Simulation summary

We ran DFT-LDA on Zr substituting for Ti in calcite-type TiBO3 in R-3c (1 in 8) and found that its electronic density of states near the Fermi level (within about 0.4 eV) is 0.548 states/eV per atom, its spin polarization P close to the Fermi level is 90.09 %, its cell spin magnetic moment is 8.022 μ_B and its highest spin magnetic moment among all atomic sites is 1.071 μ_B.
When a neutral Al interstitial in Al6As5Sb in C222 (24-atom cell, from the pure elements) is calculated with SCAN+rVV10, the defect formation enthalpy ΔH_f is 3.32 eV.
When a neutral Mg antisite on the Y site (MgY) in Mg₃Y₃IrPt₂ in P31m (supercell of 27 atoms) is calculated with hybrid DFT (HSE06), the electronic density of states near the Fermi level (within about 0.4 eV) is 0.500 states/eV per atom.
We ran hybrid DFT (HSE06) on a (0 1 0) slab of InTiF₅ in Imm2 (13.4 Å thick) and found that its ionization potential (IP) is 7.05 eV.
We ran hybrid DFT (HSE06) on a (0 0 1) slab of Ir₂NiO₆ in P4₂/mnm (13.9 Å thick) and found that its net magnetization is 0.37 μB per atom.
When Hf on the Rh site (HfRh) in RhPd₂ in I4/mmm (1-in-9 replacement) is calculated with DFT (PBEsol), the electronic density of states near the Fermi level (within about 0.4 eV) is 1.512 states/eV per atom, the cell spin magnetic moment is 0.000 μ_B and the highest spin magnetic moment among all atomic sites is 0.000 μ_B.
When a neutral Ga vacancy defect (VGa) (9-fold site) in Lu₅Ga₃O in Fmmm (supercell of 36 atoms) is calculated with rev-vdW-DF2, the electronic density of states near the Fermi level (within about 0.4 eV) is 0.616 states/eV per atom.
We ran r²SCAN+D3(BJ)-ATM on the (010) surface of Rb2SrSn2Se4 in C2/m (8.4 Å film) (remark: doubtful: it includes the strain energy of another functional's geometry) and found that its surface energy σ is 0.37 J/m2.